First-principles data

| compound | symmetry | functional | remark | net magnetic moment [μB per atom] |
|---|---|---|---|---|
| ordered W0.5Mo0.5S2 | No. 187 | vdW-DF-cx | - | 0.00 |
| NiAcGe3 | No. 107 | DFT (PBEsol) | - | 0.00 |
| Y2BiO2 | Cmce | r²SCAN+rVV10 | - | 0.00 |
| NbAlBe2O6 | No. 148 | DFT (r2SCAN) | - | 0.00 |
| HgMgSi2P4 | No. 82 | hybrid DFT (HSE06) | - | 0.00 |
| Sn4GaInK2 | No. 19 | r²SCAN+rVV10 | - | 0.00 |
| Sn2PbPoTe2 | No. 139 | r²SCAN+rVV10 | - | 0.00 |
| Sn2CaSrN4 | No. 166 | r²SCAN+rVV10 | - | 0.00 |
| Be4TeO7 | No. 216 | DFT (r2SCAN) | - | 0.00 |
| Nb4CN2 | I4/mmm | DFT (r2SCAN) | - | 0.00 |
| Au6RhLi4Ge6 | No. 229 | DFT (r2SCAN) | - | 0.00 |
| Ga10Zn2SiAs2Te13 | No. 1 | r²SCAN+rVV10 | - | 0.00 |
| Al15BN16 | P3m1 | DFT (r2SCAN) | - | 0.00 |
| Cu3K5O4 | No. 2 | r²SCAN+U | - | 0.00 |
| Re2Cs4O9 | No. 4 | DFT (r2SCAN) | - | 0.00 |
| Al3Mg3N5 | No. 160 | hybrid DFT (HSE06) | - | 0.00 |
| NbVB2 | Amm2 | DFT (r2SCAN) | - | 0.00 |
| Ruddlesden-Popper Al2La2SrO7 | - | hybrid DFT (HSE06) | - | 0.00 |
| VHgAg3O4 | No. 160 | DFT (r2SCAN) | - | 0.00 |
| AgGa3SbAsS2 | Pmc21 | hybrid DFT (HSE06) | - | 0.00 |
| MoCu2O4 | No. 2 | r²SCAN+U | - | 0.00 |
| MgTe3 | No. 63 | HSEsol | - | 0.00 |
| Be5Pd | No. 216 | DFT (r2SCAN) | - | 0.00 |
| NiZnMgO3 | No. 156 | DFT (r2SCAN) | the magnetic order is undecided | 0.00 |
| BiBaO2I | No. 141 | HSE06+D3 | - | 0.00 |
| InCd2NaS4 | No. 121 | DFT (r2SCAN) | - | 0.00 |
| Nb3O | No. 167 | DFT (r2SCAN) | - | 0.00 |
| Ta2SnIn2O6 | No. 12 | hybrid DFT (HSE06) | - | 0.00 |
| AuCsSi | No. 194 | DFT (r2SCAN) | - | 0.00 |
| CuYSeS | No. 156 | DFT (r2SCAN) | - | 0.00 |
| AlGaGe2Si4Te2 | No. 166 | r²SCAN+rVV10 | - | 0.00 |
| In2Mg2SeS4 | No. 164 | r²SCAN+rVV10 | - | 0.00 |